Calculated properties

vdW-DF predicts that Mg3Sc2Co2 in C2/m (-2.4% uniaxial strain along [001]) has a D(E) averaged from about 0.2 eV below to about 0.2 eV above E$_{F}$ of 0.683 states/eV per atom.
r2SCAN meta-GGA predicts that Ta2Nb2VC5 in R3m (-0.75% biaxial strain in the (0001) plane) has a D(E) averaged from about 0.2 eV below to about 0.2 eV above E$_{F}$ of 0.375 states/eV per atom and a ⟨σ$_{∥}$⟩ (tension positive) of -4.633 GPa.
BLYP predicts that tetragonal ordered RhPdSb$_{0.5}$As$_{0.5}$ in P4mm, tetragonal has a D(E) averaged from about 0.2 eV below to about 0.2 eV above E$_{F}$ of 0.151 states/eV per atom.
HSE06 hybrid DFT predicts that inverse perovskite Sc$_{3}$InN has a D(E) averaged from about 0.2 eV below to about 0.2 eV above E$_{F}$ of 0.402 states/eV per atom, a Voigt–Reuss–Hill shear modulus of 92.40 GPa, a modulus of elasticity (Hill average) of 218.6 GPa, a C11 of 230.1 GPa, a C12 of 57.09 GPa and a C44 of 96.55 GPa.
N12-SX gives cubic Ag$_{7}$In in Fm$\bar{3}$m, cubic (remark: doubtful: the k-mesh, or the interpolation on it, may be too coarse) a D(E) averaged from about 0.2 eV below to about 0.2 eV above E$_{F}$ of 0.136 states/eV per atom.
N12 predicts that La2PtAs2 in P63/mmc (-1.5% biaxial strain in the (0001) plane) has a D(E) averaged from about 0.2 eV below to about 0.2 eV above E$_{F}$ of 0.273 states/eV per atom, a ΔE vs. the undeformed cell of 6.986 meV/atom and a ⟨σ$_{∥}$⟩ (tension positive) of -2.777 GPa.
DFT (PBEsol) gives A15 Cr$_{3}$Os (remark: doubtful: the average over energy may be far from the value at the Fermi level itself, and can even change the other way) a D(E) averaged from about 0.2 eV below to about 0.2 eV above E$_{F}$ of 1.331 states/eV per atom.
r2SCAN meta-GGA gives orthorhombic Ti$_{5}$C$_{2}$N$_{3}$ in Immm, orthorhombic a D(E) averaged from about 0.2 eV below to about 0.2 eV above E$_{F}$ of 0.347 states/eV per atom.
HSE06 hybrid DFT predicts that tetragonal MoZn in I4/mmm, tetragonal (biaxially strained by +2% in the (100) plane, cell otherwise fixed) has a D(E) averaged from about 0.2 eV below to about 0.2 eV above E$_{F}$ of 0.261 states/eV per atom, a ΔE vs. the undeformed cell of 13.87 meV/atom and a ⟨σ$_{∥}$⟩ (tension positive) of 7.061 GPa.
DFT (PBEsol) gives tetragonal Ti$_{2}$Co in I4/mmm, tetragonal (uniaxial strain ∥ [110]: +2.4%) a D(E) averaged from about 0.2 eV below to about 0.2 eV above E$_{F}$ of 0.906 states/eV per atom, a ⟨v$_{F}$⟩ of 2.760 10⁵ m/s, a spin polarization ratio near the Fermi energy of 4.26 %, a maximum local spin moment of 0.350 μ_B, a ΔE vs. the undeformed cell of 4.124 meV/atom and a uniaxial stress σ (positive in tension) of 4.042 GPa.
r2SCAN meta-GGA predicts that orthorhombic ZnPb$_{3}$S$_{3}$Se in Pmmm, orthorhombic has a D(E) averaged from about 0.2 eV below to about 0.2 eV above E$_{F}$ of 0.023 states/eV per atom.
HSE06+D3(BJ) predicts that Zr2TaS5Te in Cm (+1% biaxial strain in the (001) plane, other dimensions held) has a D(E) averaged from about 0.2 eV below to about 0.2 eV above E$_{F}$ of 0.277 states/eV per atom, a ΔE vs. the undeformed cell of 2.179 meV/atom and a ⟨σ$_{∥}$⟩ (tension positive) of 1.606 GPa.